First-principles data

With DFT-r2SCAN, we obtain for LaIrSbO6 in P312 an electronic density of states near the Fermi level (within about 0.2 eV) of 0.460 states/eV per atom, a spin polarization ratio near the Fermi energy of -98.39 % and a largest atomic spin magnetic moment of 0.654 Bohr magnetons.

With DFT-r2SCAN, we obtain for La₃LuBiSb₃ in #38 ((001) in-plane biaxial strain of +1.5%) an electronic density of states near the Fermi level (within about 0.2 eV) of 0.084 states/eV per atom, an elastic strain energy of 4.804 meV atom⁻¹ and a half-trace of the in-plane stress tensor (compression negative) of 1.522 GPa.

With DFT (LDA), we obtain for PtNi3 in I4/mmm an electronic density of states near the Fermi level (within about 0.2 eV) of 1.689 states/eV per atom, a spin polarization ratio near the Fermi energy of -61.14 % and a largest atomic spin magnetic moment of 0.690 Bohr magnetons.

Calculations on NiGe in #198 with BEEF-vdW yield an electronic density of states near the Fermi level (within about 0.2 eV) of 0.459 states/eV per atom.

With DFT-PBEsol, we obtain for MgPd₂Ag in #123 an electronic density of states near the Fermi level (within about 0.2 eV) of 0.352 states/eV per atom, an avg. Fermi velocity v_F of 6.400 10⁵ m/s, an isotropic shear modulus μ (Hill approximation) of 47.54 GPa, a Young's modulus E in the Hill approximation of 127.4 GPa, a second-order elastic constant C11 of 178.9 GPa and a second-order elastic constant C12 of 90.28 GPa.

Calculations on B2 NiMn in Pm-3m with DFT-r2SCAN yield an electronic density of states near the Fermi level (within about 0.2 eV) of 0.548 states/eV per atom, an avg. Fermi velocity v_F of 4.125 10⁵ m/s, a spin polarization ratio near the Fermi energy of -41.35 % and a largest atomic spin magnetic moment of 3.854 Bohr magnetons.

With DFT-r2SCAN, we obtain for TaRh2 in Cmcm an electronic density of states near the Fermi level (within about 0.2 eV) of 0.637 states/eV per atom.

With HLE17, we obtain for Sc₃Rh₄Zn in #166 an electronic density of states near the Fermi level (within about 0.2 eV) of 0.333 states/eV per atom.

Calculations on Sc₄PtNi₂Al in #166 ((0001) in-plane biaxial strain of -1.5%) with DFT-HSE06 yield an electronic density of states near the Fermi level (within about 0.2 eV) of 0.495 states/eV per atom, an elastic strain energy of 4.859 meV atom⁻¹ and a half-trace of the in-plane stress tensor (compression negative) of -3.004 GPa.

Calculations on Pd₇In in #139 (-4.5% axial strain in the [001] direction) with DFT-PBEsol yield an electronic density of states near the Fermi level (within about 0.2 eV) of 1.283 states/eV per atom and an applied uniaxial stress (σ > 0 for tension) of -3.045 GPa.

With DFT-PBEsol, we obtain for CaLa2CoBi in Imma (-0.5% biaxial strain in the (001) plane) an electronic density of states near the Fermi level (within about 0.2 eV) of 0.662 states/eV per atom, an elastic strain energy of 0.464 meV atom⁻¹ and a half-trace of the in-plane stress tensor (compression negative) of -0.535 GPa.

With SCAN, we obtain for Sc₃CoPt₂ in #123 ((001) in-plane biaxial strain of +0.75%) an electronic density of states near the Fermi level (within about 0.2 eV) of 0.378 states/eV per atom.

With AM05, we obtain for Ca₂ScAg₄Ge₃ in #115 an electronic density of states near the Fermi level (within about 0.2 eV) of 0.419 states/eV per atom.

Calculations on MoB-type WB ((110) in-plane biaxial strain of +1%) with DFT-r2SCAN yield an electronic density of states near the Fermi level (within about 0.2 eV) of 0.288 states/eV per atom, an elastic strain energy of 4.738 meV atom⁻¹ and a half-trace of the in-plane stress tensor (compression negative) of 7.279 GPa.

Calculations on FeMn₆Pd in #25 with DFT-PBEsol yield an electronic density of states near the Fermi level (within about 0.2 eV) of 1.308 states/eV per atom.

Calculations on Y5SiS4 in I4/m with DFT-r2SCAN yield an electronic density of states near the Fermi level (within about 0.2 eV) of 0.367 states/eV per atom.